| formula | symmetry | theory | result |
|---|---|---|---|
| Ir2Zn3 | P-3m1, No. 164 | PET-OMat-S (machine-learned potential) | shear modulus (Hill average) 43.21 GPa; Young's modulus (Hill average) 117.5 GPa; elastic constant C11 207.0 GPa; elastic constant C12 108.3 GPa; elastic constant C13 81.44 GPa; elastic constant C33 304.6 GPa |
| ordered Ta0.75Nb0.25Al | Pm, No. 6 | MACE-MPA-0 (machine-learned potential) | shear modulus (Hill average) 57.60 GPa; Young's modulus (Hill average) 155.2 GPa; Poisson's ratio (Hill average) 0.347; longitudinal speed of sound in a polycrystal 5.114 km/s; transverse speed of sound in a polycrystal 2.475 km/s; elastic Debye temperature 325.9 K |
| ordered MgP0.5As1.5 | Cmc21, No. 36 | PBEsol | shear modulus (Hill average) 17.44 GPa; Young's modulus (Hill average) 47.05 GPa; Poisson's ratio (Hill average) 0.349; longitudinal speed of sound in a polycrystal 4.645 km/s; transverse speed of sound in a polycrystal 2.238 km/s |
| YAsO3 | R3m, No. 160 | MACE-MPA-0 (machine-learned potential) | shear modulus (Hill average) 21.68 GPa; Young's modulus (Hill average) 59.03 GPa; elastic constant C11 132.1 GPa; elastic constant C12 81.75 GPa; elastic constant C13 47.60 GPa; elastic constant C33 72.71 GPa |
| Mg3BeN2O | P4/mmm, No. 123 | PBEsol | shear modulus (Hill average) 73.21 GPa; Young's modulus (Hill average) 185.6 GPa; elastic constant C11 289.2 GPa; elastic constant C12 28.27 GPa; elastic constant C13 60.42 GPa |
| Sc2O2Se | P-3m1, No. 164 | PET-MAD-S 1.6 (machine-learned potential) | shear modulus (Hill average) 71.71 GPa; Young's modulus (Hill average) 182.1 GPa; elastic constant C11 210.3 GPa; elastic constant C12 93.13 GPa; elastic constant C13 82.50 GPa; elastic constant C33 249.6 GPa |
| MoCu2 | P6/mmm | MACE-MPA-0 (machine-learned potential) | shear modulus (Hill average) 77.21 GPa; Young's modulus (Hill average) 206.5 GPa; elastic constant C11 322.1 GPa; elastic constant C12 126.3 GPa; elastic constant C13 158.7 GPa; elastic constant C33 385.8 GPa |
| ordered Hg0.5Zn0.5S | Pna21, No. 33 | Stillinger-Weber (force field) | shear modulus (Hill average) 20.49 GPa; Young's modulus (Hill average) 55.98 GPa; Poisson's ratio (Hill average) 0.366; longitudinal speed of sound in a polycrystal 3.972 km/s; transverse speed of sound in a polycrystal 1.827 km/s; elastic Debye temperature 217.7 K |
| Rb2SrIn | P4/mmm, No. 123 | PET-OMat-S (machine-learned potential) | shear modulus (Hill average) 4.13 GPa; Young's modulus (Hill average) 10.39 GPa; elastic constant C11 11.49 GPa; elastic constant C12 4.36 GPa; elastic constant C13 5.72 GPa; elastic constant C33 9.79 GPa |
| Ba2LuAsO6 | Fm-3m, No. 225 | PBEsol | shear modulus (Hill average) 95.79 GPa; Young's modulus (Hill average) 238.6 GPa; elastic constant C11 291.4 GPa; elastic constant C12 88.88 GPa; elastic constant C44 92.31 GPa; Poisson's ratio (Hill average) 0.246 |
| AgHg2GaS4 | I-42m, No. 121 | PBEsol | shear modulus (Hill average) 18.31 GPa; Young's modulus (Hill average) 50.26 GPa; elastic constant C11 81.25 GPa; elastic constant C12 59.14 GPa; elastic constant C13 58.24 GPa; elastic constant C33 77.21 GPa |
| K2YRuO6 | Fm-3m, No. 225 | PET-OMAD-S (machine-learned potential) | shear modulus (Hill average) 63.94 GPa; Young's modulus (Hill average) 162.9 GPa; elastic constant C11 271.0 GPa; elastic constant C12 44.52 GPa; elastic constant C44 42.76 GPa; Poisson's ratio (Hill average) 0.274 |
| Hf2WSi6 | C222, No. 21 | SevenNet-0 (machine-learned potential) | shear modulus (Hill average) 55.62 GPa; Young's modulus (Hill average) 150.5 GPa; Poisson's ratio (Hill average) 0.353; longitudinal speed of sound in a polycrystal 5.323 km/s; transverse speed of sound in a polycrystal 2.537 km/s; elastic Debye temperature 343.4 K |
| LiMgAuSe2 | Pccm | SevenNet-l3i5 (machine-learned potential) | shear modulus (Hill average) 11.68 GPa; Young's modulus (Hill average) 30.38 GPa; Poisson's ratio (Hill average) 0.300; longitudinal speed of sound in a polycrystal 2.709 km/s; transverse speed of sound in a polycrystal 1.447 km/s; elastic Debye temperature 169.2 K |
| ScZrMn4 | F-43m, No. 216 | SevenNet-l3i5 (machine-learned potential) | shear modulus (Hill average) 29.81 GPa; Young's modulus (Hill average) 84.54 GPa; elastic constant C11 190.2 GPa; elastic constant C12 162.9 GPa; elastic constant C44 49.95 GPa; Poisson's ratio (Hill average) 0.418 |
| TiTaAuC | R3m, No. 160 | PET-MAD-S 1.6 (machine-learned potential) | shear modulus (Hill average) 66.54 GPa; Young's modulus (Hill average) 176.2 GPa; elastic constant C11 260.2 GPa; elastic constant C12 90.92 GPa; elastic constant C13 133.7 GPa; elastic constant C33 275.9 GPa |